film of Pm-3m SrTiO3 (110) on R-3m Sr3V2O8 (01-12); r²SCAN+rVV10 with HSE06 band edges; valence offset (film less substrate) 0.68 eV; conduction offset (film less substrate) -1.22 eV
Fd-3m C(111) on R-3 BaSnF6(11-20); r²SCAN+rVV10 with HSE06 band edges; valence offset (film less substrate) 4.31 eV; conduction offset (film less substrate) 1.86 eV
I-42d CuInSe2(103) on I-42d CuAlSe2(103), fit 2; r²SCAN+rVV10 with dielectric-dependent hybrid r²SCAN band edges (remark: not checked against measurements); valence offset (film less substrate) 0.31 eV; conduction offset (film less substrate) -1.48 eV
film of I-42d CuAlTe2 (110) on I-42d CuGaTe2 (110); r²SCAN+rVV10 with dielectric-dependent hybrid r²SCAN band edges; valence offset (film less substrate) -0.34 eV
film of Fd-3m Si (100) on I-42d ZnSnP2 (100), coincidence cell 3; HSE06 hybrid DFT (remark: this method missed its lab check); valence offset (film less substrate) -0.35 eV; conduction offset (film less substrate) -0.94 eV
film of P2/c GdTaO4 (11-1) on Pn-3m SiC2N4 (100); r²SCAN+rVV10 with HSE06 band edges (remark: 4f levels left out); valence offset (film less substrate) -1.33 eV; conduction offset (film less substrate) -1.29 eV
film of P63mc CdSe (10-10) on Cmcm Al2TiO5 (011); r²SCAN+rVV10 with HSE06 band edges; valence offset (film less substrate) 1.96 eV; conduction offset (film less substrate) -1.30 eV
film of I-42d CuAlTe2 (110) on P-4m2 AlInAs2 (100) [zincblende (110)], coincidence cell 3; r²SCAN+rVV10 (remark: this method missed its lab check); valence offset (film less substrate) 0.39 eV; conduction offset (film less substrate) 0.82 eV
film of R-3m NiBr2 (0001) on Fm-3m Cs2TeBr6 (111); r²SCAN+rVV10 with HSE06 band edges; valence offset (film less substrate) -0.97 eV; conduction offset (film less substrate) -0.12 eV
film of F-43m ZnSe (110) on P-4m2 AlInP2 (100) [zincblende (110)], coincidence cell 3; r²SCAN+rVV10 (remark: this method missed its lab check); valence offset (film less substrate) -0.37 eV; conduction offset (film less substrate) -0.40 eV
film of P-3m1 CaMg2Sb2 (0001) on P21/c La2SiO5 (010); r²SCAN+rVV10 with HSE06 band edges; valence offset (film less substrate) 4.12 eV; conduction offset (film less substrate) -0.94 eV
film of Fm-3m NaH (100) on F-43m BeS (110); r²SCAN+rVV10 with HSE06 band edges; valence offset (film less substrate) -0.03 eV; conduction offset (film less substrate) 0.78 eV
film of F-43m ZnSe (110) on Pnma Sb2Se3 (100); r²SCAN+rVV10 with HSE06 band edges; valence offset (film less substrate) 0.13 eV; conduction offset (film less substrate) 1.13 eV
I-42d CuAlTe2(103) on I-42d AgGaSe2(103); r²SCAN+rVV10 with dielectric-dependent hybrid r²SCAN band edges (remark: not checked against measurements); valence offset (film less substrate) 0.69 eV; conduction offset (film less substrate) 1.32 eV
F-43m TiPtGe(110) on Pmc21 ScAlN2(010) [wurtzite (10-10)]; r²SCAN+rVV10 with HSE06 band edges; valence offset (film less substrate) 1.90 eV; conduction offset (film less substrate) -0.81 eV
P4/nmm SnO(001) on Cmc21 Sr2Nb2O7(010); r²SCAN+rVV10 with HSE06 band edges; valence offset (film less substrate) 3.38 eV; conduction offset (film less substrate) -0.43 eV